First-principles data

DFT-PBEsol run on YSc₅N₆ (#164), (0001)-plane biaxial strain: -1.2% finished: theoretical E_gap = 0.0 eV